Simulation summary

| Formula | Symmetry | Method | Result |
|---|---|---|---|
| WZnSrBaO6 | F-43m | r2SCAN | O quadrupolar coupling magnitude 1.58 MHz; highest nuclear quadrupole resonance frequency of oxygen 0.465 MHz |
| Sr2Pd2Ge | Fdd2 | r2SCAN | Pd quadrupolar coupling magnitude 208 MHz; highest nuclear quadrupole resonance frequency of palladium 56.7 MHz; electric field gradient V_zz at Ge -2.97 ×10²¹ V/m²; Ge quadrupolar asymmetry parameter η_Q 0.93; Ge quadrupolar coupling magnitude 14.1 MHz; highest nuclear quadrupole resonance frequency of germanium 2.18 MHz |
| TcCuCsBr6 | P312 | r²SCAN+rVV10 | Cu quadrupolar coupling magnitude 4.80 MHz; highest nuclear quadrupole resonance frequency of copper 2.40 MHz; electric field gradient V_zz at Tc 0.183 ×10²¹ V/m²; Tc quadrupolar asymmetry parameter η_Q 0.84; Tc quadrupolar coupling magnitude 0.570 MHz; highest nuclear quadrupole resonance frequency of technetium 0.089 MHz |
| CoPuBC | P4/nmm | r2SCAN | B quadrupolar coupling magnitude 0.850 MHz; highest nuclear quadrupole resonance frequency of boron 0.425 MHz; electric field gradient V_zz at C -0.62 ×10²¹ V/m²; C quadrupolar asymmetry parameter η_Q 0.52 |
| K3PtHS2O6Cl2 | Cmc21 | r2SCAN | S quadrupolar coupling magnitude 12.7 MHz; highest nuclear quadrupole resonance frequency of sulfur 6.60 MHz; electric field gradient V_zz at Cl 15.3 ×10²¹ V/m²; Cl quadrupolar asymmetry parameter η_Q 0.22; Cl quadrupolar coupling magnitude 30.3 MHz; highest nuclear quadrupole resonance frequency of chlorine 15.3 MHz |
| IrCoTiGe | I-4m2 | r2SCAN | Co quadrupolar coupling magnitude 52.3 MHz; highest nuclear quadrupole resonance frequency of cobalt 11.2 MHz; electric field gradient V_zz at Ge 4.31 ×10²¹ V/m²; Ge quadrupolar asymmetry parameter η_Q 0.00; Ge quadrupolar coupling magnitude 20.4 MHz; highest nuclear quadrupole resonance frequency of germanium 3.40 MHz |
| BiPdSb | P2_13 | r2SCAN | Bi quadrupolar coupling magnitude 128 MHz; highest nuclear quadrupole resonance frequency of bismuth 21.4 MHz; electric field gradient V_zz at Sb 2.97 ×10²¹ V/m²; Sb quadrupolar asymmetry parameter η_Q 0.00; Sb quadrupolar coupling magnitude 39.0 MHz; highest nuclear quadrupole resonance frequency of antimony 11.7 MHz |
| IrNiSrGe2 | I-4m2 | r2SCAN | Ni quadrupolar coupling magnitude 11.4 MHz; highest nuclear quadrupole resonance frequency of nickel 5.70 MHz; electric field gradient V_zz at Ge -6.64 ×10²¹ V/m²; Ge quadrupolar asymmetry parameter η_Q 0.96; Ge quadrupolar coupling magnitude 31.5 MHz; highest nuclear quadrupole resonance frequency of germanium 4.82 MHz |
| Al3Cu2Ca | Cmcm | r2SCAN | Cu quadrupolar coupling magnitude 11.8 MHz; highest nuclear quadrupole resonance frequency of copper 6.03 MHz |
| MnAcRbSe3 | P2_1/m | r²SCAN+rVV10 | Mn quadrupolar coupling magnitude 24.3 MHz; highest nuclear quadrupole resonance frequency of manganese 6.89 MHz; electric field gradient V_zz at Ac 18.0 ×10²¹ V/m²; Ac quadrupolar asymmetry parameter η_Q 0.01 |
| Bi2La4AsS | Imma | r²SCAN+rVV10 | S quadrupolar coupling magnitude 1.84 MHz; highest nuclear quadrupole resonance frequency of sulfur 0.920 MHz |
| MnCuO3F | C2/m | r²SCAN+U | Mn quadrupolar coupling magnitude 15.2 MHz; highest nuclear quadrupole resonance frequency of manganese 4.41 MHz; electric field gradient V_zz at F 14.9 ×10²¹ V/m²; F quadrupolar asymmetry parameter η_Q 0.34 |